Compound  Case  Functional  Result
second transition state in the aqueous cleavage of the Hf-N bond of Hf(OH)3-NH2 (a cluster model of the oxidised surface of a nitride of Hf) by F⁻  3 further explicit waters, etchant at 1 mol/L, a path on which the metal first binds the new group; at this point: Hf-N breaks  ωB97M-V/SMD//B3LYP-D4  Wiberg bond index (WBI) for the Hf-N bond to the departing group 0.08; IAO charge on the central Hf atom 1.75 e; q_IAO(leaving N) -0.84 e
second transition state in the aqueous cleavage of the Hf-N bond of Hf(OH)3-NHHf(OH)3 (a cluster model of the oxidised surface of a nitride of Hf) by HCl  3 further explicit waters, etchant at 1 mol/L, its parts already together, a path on which the metal first binds the new group; at this point: Hf-N breaks  ωB97M-V/SMD//B3LYP-D4  Wiberg bond index (WBI) for the Hf-N bond to the departing group 0.06; IAO charge on the central Hf atom 1.68 e; q_IAO(leaving N) -0.97 e
the second transition state in the aqueous cleavage of the Hf-N bond of Hf(NH2)3-NHHf(NH2)3 (a cluster model of a nitrogen-rich nitride of Hf) by H2O2 (keeping its O-O bond)  3 further explicit waters, etchant at 1 mol/L, a path on which the metal first binds the new group; at this point: Hf-O forms  ωB97M-V/SMD//B3LYP-D4  Wiberg bond index (WBI) for the Hf-N bond to the departing group 0.43; IAO charge on the central Hf atom 1.64 e; q_IAO(leaving N) -0.96 e; WBI(Hf–O, forming) 0.10